First-principles data

HSE predicts that an Y–Al defect pair (Y_Hf–Al_Hf) in monoclinic HfO₂ (remark: the host may rearrange around Al_Hf–Y_Hf(0)) has a metastable (-1/0) thermodynamic transition level above the valence band edge of 1.67 eV and a metastable (-1/0) thermodynamic transition level below the conduction band edge of 4.02 eV.
HSE gives a Ta vacancy (V_Ta) in α-BiTaO₄ a (-5/-3) thermodynamic transition level above the valence band edge of 2.48 eV and a (-5/-3) thermodynamic transition level below the conduction band edge of 1.98 eV.
r²SCAN predicts that SnRuTe [P21/c] has a computed minimum direct band gap of 0.36 eV and a bandgap calculated with spin–orbit coupling (SOC) of 0.29 eV.
r²SCAN+rVV10 gives a (101̄0) slab of DyAl₃Cl₁₂ [P3₁12, trigonal] (terminated by 2 Cl over 2 Al, 4 Cl, 2 Cl, Dy (out of DyCl₂) and 4 Cl and, on the other side, terminated by 2 Cl over 2 Cl (out of DyCl₂), 2 Al, 2 Cl, 2 Cl, 2 Cl and Dy₂Cl₆) a surface energy averaged over both terminations of 0.11 J m⁻², a height of occupied surface states above the valence-band maximum (VBM) of 0.57 eV and an average isotropic surface stress (positive = tensile) of 0.0 N/m.